We ran revTPSS on TaHfC$_2$ (space group P$\bar{6}$, #174) (on the lattice of TaNbC2) and found that its calculated band gap E$_g$ is 0.00 eV. When aluminum nitride (space group F$\bar{4}$3m, #216) is calculated with GW (G0W0@PBE), the calculated band gap E$_g$ is 4.71 eV. In experiments on it, the band gap is 5.34 eV (zincblende). When ordered PtGe$_{0.5}$Si$_{0.5}$ (space group Pmma, #51) (-1% biaxial strain in the (001) plane) is calculated with r2SCAN meta-GGA, the calculated band gap E$_g$ is 0.00 eV. When B$_4$PAs$_2$Sb (space group Pmm2, #25) is calculated with GW (G0W0@PBE), the calculated band gap E$_g$ is 1.19 eV. When AsGaSe2Te (space group R3m) (on the lattice of SbGaSe2Te) is calculated with r2SCAN+D3(BJ), the calculated band gap E$_g$ is 0.48 eV. When WMoO6 (space group P4mm) (+2% biaxial strain in the (001) plane) is calculated with r2SCAN meta-GGA, the calculated band gap E$_g$ is 0.43 eV. When MnO2 (space group Fd-3m) is calculated with HSE06 hybrid DFT (remark: not the ground state), the calculated band gap E$_g$ is 3.03 eV. Measurements on MnO2 (β, P42/mnm) find a band gap of 0.26 eV. When ZnSiO3 (space group R32) is calculated with HSE06@PBE, the calculated band gap E$_g$ is 5.27 eV.